Calculated properties

ordered CoAlSn0.5Si0.5 (Imma) was studied in HSE06, where its calculated band gap equals 0.0 eV. CuCdZnO3 (P-3m1) was studied in PBEsol+SOC, where its net moment equals 0.2 μB/atom. Hf2 Pd1 W1 (P4/mmm) (+4.5% [110] uniaxial strain) was studied in r2SCAN, where its mean transverse strain equals -1.332 %. ordered AlSI0.5Br0.5 (Cm) (+3.6% shear, axes [010] and [100]) was studied in PBEsol, where its calculated smallest direct gap equals 1.761 eV. Within r2SCAN, CrB-type NbB ((010) plane strained biaxially by +1.5%) is found to have a density of states within about 0.2 eV of the Fermi level of 0.222 states/eV per atom, a mean Fermi velocity of 6.021 10⁵ m/s, an energy relative to the unstrained cell of 9.765 meV/atom and a mean in-plane stress, positive in tension of 8.966 GPa. Within PBEsol, 2H-YCuO2 (P63/mmc) ((0001) plane strained biaxially by +1%) is found to have an energy relative to the unstrained cell of 1.805 meV/atom and a mean in-plane stress, positive in tension of 1.902 GPa. C1 La1 Mo2 Si2 (P4/mmm) was studied in PBEsol, where its energy of formation equals -0.5 eV/atom. Al2 Ca1 La1 (Fm-3m) was studied in PBEsol, where its bulk modulus equals 47 GPa. Within GFN1-xTB (tight binding), In5 N4 P1 (R3m) (-1.5% [0001] uniaxial strain) is found to have a volume of 19 Å³/atom. F1 H1 O1 Zn1 (Pnma) (+4.5% shear, axes [100] and [010]) was studied in LAK, where its calculated smallest direct gap equals 3.339 eV. ordered NaGaSTe0.5Se0.5 (Pm) (at the lattice parameters of In2Ga2S2TeSe) was studied in PBEsol, where its mean distance to the nearest neighbour equals 2.379 Å and its mean distance from the Na site to its 4 nearest neighbours equals 2.894 Å. Within r2SCAN+rVV10, TiNbVW (F-43m) (+0.75% biaxial strain in the (001) plane) is found to have a volume of 16 Å³/atom.